NbPdZn2 (110) (space group P4/mmm) (4.1-Å-thick slab) was studied in DFT (r2SCAN), where its surface energy equals 1.59 J m⁻².
Within hybrid DFT (HSE06), YZrCo2 (110) (space group P4/mmm) (4.5-Å-thick slab) (remark: doubtful: it includes the strain energy of another functional's geometry) is found to have a surface energy of 1.73 J m⁻².
LaC8 (10-11) (space group P6/mmm) (9.5-Å-thick slab) was studied in HSEsol (remark: doubtful: it includes the strain energy of another functional's geometry), where its surface energy equals 1.75 J m⁻².
Within DFT (r2SCAN), CsHgTlCl6 (11-20) (space group P312) (3.4-Å-thick slab) is found to have a surface energy of 0.09 J m⁻².
Within MS1, CaPtAl (10-10) (space group P-62m) (11.8-Å-thick slab) (remark: doubtful: it includes the strain energy of another functional's geometry) is found to have a surface energy of 1.07 J m⁻².
Ir3RhAl4 (100) (space group I4/mmm) (4.2-Å-thick slab) was studied in HSE12 (remark: doubtful: it includes the strain energy of another functional's geometry), where its surface energy equals 2.52 J m⁻².
Within r2SCAN+SOC, the (11-20) surface of InGa2AlP4 (space group P3m1) (9.8 Å film) (remark: doubtful: it includes the strain energy of another functional's geometry) is found to have a surface energy of 0.73 J m⁻².
Within PET-OMAD-S (machine-learned potential), TiNbSi4 (100) (space group C2/m) (13.6-Å-thick slab) is found to have a surface energy of 1.46 J m⁻².
Within hybrid DFT (HSE06), CaLa2Pt2PdSn3 (010) (space group Amm2) (13.1-Å-thick slab) (remark: doubtful: it includes the strain energy of another functional's geometry) is found to have a surface energy of 1.12 J m⁻².
Within EAM (force field), the (100) surface of AuAl8 (space group I4/mmm) (8.5 Å film) is found to have a surface energy of 0.99 J m⁻².
The (110) surface of LaScAl2 (space group P4/mmm) (5.0 Å film) was studied in r2SCAN+SOC, where its surface energy equals 1.05 J m⁻².
Within DFT (r2SCAN), the (110) surface of IrNiSi (space group F-43m) (3.8 Å film) is found to have a surface energy of 2.35 J m⁻².
La2Ni2AsP (11-20) (space group P-6m2) (6.1-Å-thick slab) was studied in PET-OMat-S (machine-learned potential), where its surface energy equals 1.23 J m⁻².
Within vdW-DF-C09, MgLa2Cu2 (101) (space group P4/mbm) (5.2-Å-thick slab) (remark: doubtful: it includes the strain energy of another functional's geometry) is found to have a surface energy of 1.39 J m⁻².
The (001) surface of TaTi2O6 (space group P42/mnm) (13.4 Å film) was studied in DFT (PBEsol) (remark: doubtful), where its surface energy equals 1.26 J m⁻².
Within SevenNet-0 (machine-learned potential), Cu5Ge (100) (space group C2/m) (3.8-Å-thick slab) is found to have a surface energy of 1.44 J m⁻².
Within PET-OMat-S (machine-learned potential), Y2Co3Ge (10-10) (space group P63/mmc) (4.5-Å-thick slab) is found to have a surface energy of 1.22 J m⁻².
Within hybrid DFT (HSE06), ScPd4Au3 (100) (space group I4/mmm) (6.1-Å-thick slab) (remark: doubtful: it includes the strain energy of another functional's geometry) is found to have a surface energy of 1.35 J m⁻².
Within DFT (r2SCAN), the (010) surface of Pb4SSe3 (space group C2/m) (4.3 Å film) is found to have a surface energy of 0.22 J m⁻².
ScSeS (100) (space group P-1) (3.7-Å-thick slab) was studied in AM05 (remark: doubtful: it includes the strain energy of another functional's geometry), where its surface energy equals 0.57 J m⁻².
inverse perovskite Ba3GeO (001) (space group Pnma) (7.4-Å-thick slab) was studied in MACE-MPA-0 (machine-learned potential), where its surface energy equals 0.30 J m⁻².
Mg3La4Co2 (110) (space group P2/m) (6.6-Å-thick slab) was studied in hybrid DFT (HSE06) (remark: doubtful: it includes the strain energy of another functional's geometry), where its surface energy equals 0.90 J m⁻².
NbV2W3Mo6 (010) (space group Cmmm) (14.0-Å-thick slab) was studied in DFT (PBEsol), where its surface energy equals 3.83 J m⁻².
The (001) surface of Fe2Co3Pt4 (space group C2/m) (7.5 Å film) was studied in DFT (PBEsol), where its surface energy equals 2.68 J m⁻².